[r2SCAN meta-GGA] CsPb (P42/nnm): V/N = 62.6 A^3/atom
[DFT (PBE)] Hf2Ir5Cu (P4/mmm): E_form = -0.68 eV atom⁻¹
[DFT (PBE)] KSnSb (P63mc): crystal density = 4.05 g/cm^3, energy relative to competing phases = 21 meV per atom, cohesive energy = 2.57 eV atom⁻¹
[optB86b-vdW] Y4PdBr5 (C2/m): crystal density = 4.92 g/cm^3, energy relative to competing phases = 44 meV per atom, DOS(E_F) = 0.65 per eV per atom
[DFT (PBE)] La2CI2 (P-3m1): total magnetic moment per atom = 0.00 μ_B/atom
[DFT (PBE)] KBe2F5 (P321): total magnetic moment per atom = 0.00 μ_B/atom
[HSE06 hybrid DFT] Hf4Ta2O13 (Ima2): E_form = -3.35 eV atom⁻¹
[r²SCAN+rVV10] BaAg2Te2 (Pnma): crystal density = 6.81 g/cm^3, energy relative to competing phases = -23 meV per atom, cohesive energy = 3.63 eV atom⁻¹
[DFT (PBE)] Ba2LuTaO6 (Fm-3m): E_form = -3.17 eV atom⁻¹
[r²SCAN+U] ZrVO3(PO4) (R3m): crystal density = 2.62 g/cm^3, energy relative to competing phases = -2 meV per atom
[r²SCAN+rVV10] RhGeAs (Pmn21): V/N = 16.7 A^3/atom
[mBJ] KNaPtAs2 (P21/c): calculated E_g^dir − E_g (mBJ) = 0.56 eV
[r²SCAN+rVV10] NaHoF4 (P4/nbm) (remark: 4f moments left out): total magnetic moment per atom = 0.00 μ_B/atom
[PET-OMAD, quasi-harmonic to first order (on a structure that the potential relaxed and DFT didn't)] V2Be3Si (Cmcm): α_L (directional avg., 300 K, ML potential) = 9.3 10⁻⁶/K, MLIP-predicted mean CLTE, 300 K to 1000 K = 11.4 10⁻⁶/K, Grüneisen γ (300 K, ML potential) = 1.47, linear thermal expansion coefficient along the a axis at 300 K from a machine-learning potential = 10.4 10⁻⁶/K, MLIP-predicted axial thermal expansion coefficient α_b at 300 K = 8.3 10⁻⁶/K, axial thermal expansivity (1/c)(dc/dT) at 300 K from an ML potential = 9.3 10⁻⁶/K
[r²SCAN+U] K2Ni3O6(O2) (P-1): E_form = -1.05 eV atom⁻¹
[r²SCAN+U] CaLaCrO4 (Cmc21): total magnetic moment per atom = 0.00 μ_B/atom